{"compound": "monoclinic Cu2CdSiS2Se2", "space_group": "C2, #5", "system": "+1.5% shear strain between [100] and [010]", "method": "r2SCAN", "average electron effective mass [m0]": 0.16}
{"compound": "GeHfO4", "space_group": "Amm2", "method": "r2SCAN", "average electron effective mass [m0]": 0.66}
{"compound": "orthorhombic K4Cu2AsSb", "space_group": "Amm2, #38", "method": "r2SCAN", "average electron effective mass [m0]": 0.39}
{"compound": "Cs2ZnSi", "space_group": "Cmcm", "system": "-2% biaxial strain in the (001) plane", "method": "PBEsol+D3(BJ)", "average electron effective mass [m0]": 0.46}
{"compound": "Mg2AuInS4", "space_group": "I-42m", "system": "+2% biaxial strain in the (001) plane", "method": "HSE06", "average electron effective mass [m0]": 0.21}
{"compound": "Zn6Hg2S6TeSe", "space_group": "Imm2", "system": "-0.8% biaxial strain in the (001) plane", "method": "PBEsol", "average electron effective mass [m0]": 0.09}
{"compound": "hafnon (HfSiO4)", "system": "-0.5% uniaxial strain along [001]", "method": "AM05", "remark": "doubtful", "average electron effective mass [m0]": 2.98}
{"compound": "Zn3HgCd6S2Te8", "space_group": "P1", "method": "PBEsol", "average electron effective mass [m0]": 0.06}
{"compound": "tetragonal BaAgPS4", "space_group": "I-4, #82", "method": "r2SCAN", "remark": "doubtful: it relaxed to a cell whose proportions differ from the given one's by over 8%", "average electron effective mass [m0]": 3.15}
{"compound": "monoclinic Rb2LaLuTe4", "space_group": "P2/m, #10", "method": "MS1", "remark": "doubtful", "average electron effective mass [m0]": 0.51}
{"compound": "tetragonal Sr4Sb2S", "space_group": "I4/mmm, #139", "method": "r2SCAN", "average electron effective mass [m0]": 0.32}
{"compound": "monoclinic In4GaAlAs6", "space_group": "Cm, #8", "method": "r2SCAN", "average electron effective mass [m0]": 0.03}
{"compound": "tetragonal KAlTe2", "space_group": "P42/m, #84", "method": "SOGGA", "average electron effective mass [m0]": 0.69}
{"compound": "CH7N7O4", "space_group": "Pc", "system": "-2% biaxial strain in the (001) plane", "method": "r2SCAN+D3(BJ)", "remark": "doubtful", "average electron effective mass [m0]": 5.93}
{"compound": "Li2ZnBr2I2", "space_group": "P1", "method": "PBEsol", "average electron effective mass [m0]": 0.36}
{"compound": "orthorhombic SnSe", "space_group": "Pnma, #62", "system": "+2.4% shear strain between [100] and [010]", "method": "GAM", "average electron effective mass [m0]": 0.19}
{"compound": "hexagonal PbGeTeO6", "space_group": "P-6c2, #188", "system": "on the lattice of BaGeTeO6", "method": "PBEsol", "average electron effective mass [m0]": 0.37}
{"compound": "orthorhombic CdHgS2", "space_group": "Pna21, #33", "system": "+0.75% biaxial strain in the (001) plane", "method": "mTASK", "average electron effective mass [m0]": 0.16}
{"compound": "tetragonal Ag3CuY4Te8", "space_group": "P-4, #81", "system": "on the lattice of Ag3CuIn4Te8", "method": "PBEsol", "average electron effective mass [m0]": 1.05}
{"compound": "triclinic Ag2CdGeSSe3", "space_group": "P1, #1", "method": "r2SCAN", "average electron effective mass [m0]": 0.08}
{"compound": "monoclinic BaSrTl4S4", "space_group": "P2/m, #10", "method": "HSE06", "remark": "doubtful", "average electron effective mass [m0]": 0.35}
{"compound": "C7H10Se5", "space_group": "P1", "method": "r2SCAN+rVV10", "remark": "doubtful", "average electron effective mass [m0]": 3.59}
{"compound": "CsBi4Te6", "space_group": "C2/m", "system": "-1% biaxial strain in the (100) plane", "method": "HSE06", "average electron effective mass [m0]": 0.22}
{"compound": "B3 MgSe", "system": "+3.38% shear strain between [001] and [110]", "method": "GLLB-SC", "average electron effective mass [m0]": 0.23}